Simulation summary

Task: estimate the DFT-PBE result for the neutral Zn self-interstitial in zinc blende ZnS (32-atom simulation cell, Zn-rich chemical potentials) (remark: doubtful: it includes the strain energy of another functional's geometry).
Answer: defect formation energy 4.66 eV

Task: estimate the SevenNet-l3i5 (machine-learned potential) result for a neutral C monovacancy (site 2 of 2) in Ti6AlSiC4 (P-6m2, no. 187) (48-atom cell, chemical potentials of the pure elements).
Answer: defect formation energy 1.88 eV

Task: estimate the PET-OMat-S (machine-learned potential) result for neutral Pd on the Pt site in PtPdSi2 (Pmn2_1, no. 31) (32-atom cell, chemical potentials of the pure elements).
Answer: defect formation energy 0.31 eV

Q: What does DFT-PBE give for a neutral F monovacancy (3-fold site) in Y3SiF5 (P-62m, no. 189) (27-atom cell, chemical potentials of the pure elements) (remark: doubtful: it includes the strain energy of another functional's geometry)?
A: The defect formation energy is 6.21 eV.

In the lab, Te (P3121) shows a vacancy formation energy of 0.8 eV (single crystal, approximate, from quenched-in acceptor concentration attributed to vacancies, quenching).
Task: estimate the DFT-PBE result for a neutral lattice vacancy in trigonal tellurium (P3_221, no. 154) (27-atom cell, chemical potentials of the pure elements) (remark: doubtful: it includes the strain energy of another functional's geometry).
Answer: defect formation energy 0.98 eV

Q: What does DFT-PBE give for neutral Cu on the Ta site in sulvanite copper tantalum sulfide (32-atom cell, chemical potentials of the pure elements)?
A: The defect formation energy is 4.82 eV.

Q: What does DFT-PBEsol give for neutral Tl on the In site (site 2 of 2) in TlInN2 (P3m1, no. 156) (32-atom cell, chemical potentials of the pure elements)?
A: The defect formation energy is 1.69 eV.

Task: estimate the PET-MAD-S 1.6 (machine-learned potential) result for neutral La on the Rh site in LaRh3B2 (P6/mmm, no. 191) (36-atom cell, chemical potentials of the pure elements).
Answer: defect formation energy 3.75 eV

Task: estimate the DFT-PBEsol result for neutral N on the C site in CrMo3C2N2 (P-6m2, no. 187) (32-atom cell, chemical potentials of the pure elements).
Answer: defect formation energy -1.13 eV

Q: What does SevenNet-l3i5 (machine-learned potential) give for a neutral Sc monovacancy (site 1 of 3) in ordered Sc0.75In0.125Al0.125N (Pmmm, no. 47) (32-atom cell, chemical potentials of the pure elements)?
A: The defect formation energy is 6.87 eV.

Task: estimate the PET-MAD-S 1.6 (machine-learned potential) result for neutral Pd on the Bi site in BiPd (P6_3/mmc, no. 194) (32-atom simulation cell, Pd-rich chemical potentials).
Answer: defect formation energy 0.63 eV

Task: estimate the SevenNet-l3i5 (machine-learned potential) result for a neutral In monovacancy (site 2 of 2) in In2AlP3 (P3m1, no. 156) (24-atom cell, chemical potentials of the pure elements).
Answer: defect formation energy 2.96 eV

Q: What does SevenNet-l3i5+D3(BJ) (machine-learned potential) give for the neutral Si self-interstitial in zinc silicon nitride (ZnSiN2) (P3m1, no. 156) (36-atom cell, chemical potentials of the pure elements)?
A: The defect formation energy is 2.72 eV.

Task: estimate the SevenNet-0 (machine-learned potential) result for a neutral O vacancy (next to 1 Sc and 2 Ta) in ScTaO4 (Cmmm) (under -1.6% of biaxial strain in the (001) plane ({001} on the underlying tetragonal axes), 24-atom cell, from the pure elements).
Answer: defect formation energy 5.48 eV

Task: estimate the PET-MAD-S 1.6 (machine-learned potential) result for a neutral C vacancy in rock-salt HfC (Fm-3m) (32-atom cell, C-rich).
Answer: defect formation energy 1.39 eV

Q: What does PBE+D3(BJ) give for a neutral Li interstitial defect in ordered Mg0.25Zn0.75O (Pm, no. 6) (32-atom cell, chemical potentials of the pure elements) (remark: doubtful: it includes the strain energy of another functional's geometry)?
A: The defect formation energy is 0.04 eV.

Q: What does DFT-r2SCAN give for a neutral N interstitial in beta-MoB2 (R-3m) (24-atom cell, Mo-rich)?
A: The defect formation energy is 3.15 eV.

Q: What does MACE-MPA-0 (machine-learned potential) give for a neutral Al vacancy (next to 8 Al and 4 Nb) in TaNbAl6 (P4/mmm) (32-atom cell, from the pure elements)?
A: The defect formation energy is 2.19 eV.

Q: What does SevenNet-0 (machine-learned potential) give for a neutral N monovacancy (site 1 of 8) in ordered Ge0.5Si2.5N4 (Pm, no. 6) (28-atom cell, chemical potentials of the pure elements)?
A: The defect formation energy is 5.32 eV.

Q: What does PW91 give for a neutral Zn monovacancy in ordered Mg0.5Zn0.5Te (P3m1, no. 156) (36-atom cell, chemical potentials of the pure elements) (remark: doubtful: it includes the strain energy of another functional's geometry)?
A: The defect formation energy is 2.28 eV.

Task: estimate the r²SCAN+rVV10 result for neutral Cd on the Hg site in ordered Cd0.5Hg0.5Se (R3m, no. 160) (28-atom cell, chemical potentials of the pure elements) (remark: doubtful: it includes the strain energy of another functional's geometry).
Answer: defect formation energy -0.97 eV

Task: estimate the DFT-PBEsol result for neutral Zr on the Hf site in ordered Hf0.5Zr0.5N (P-6m2, no. 187) (36-atom supercell at -1.2% equibiaxial strain parallel to (0001), pure elements as reservoirs) (remark: doubtful).
Answer: defect formation energy 0.09 eV

Q: What does WC give for the neutral Se self-interstitial in ordered SnS1.5Se0.5 (Ima2, no. 46) (24-atom cell, chemical potentials of the pure elements) (remark: doubtful: it includes the strain energy of another functional's geometry)?
A: The defect formation energy is 0.92 eV.

Task: estimate the r²SCAN+SOC result for a neutral W monovacancy in VWN2 (Imm2, no. 44) (32-atom cell, chemical potentials of the pure elements) (remark: doubtful: it includes the strain energy of another functional's geometry).
Answer: defect formation energy -0.15 eV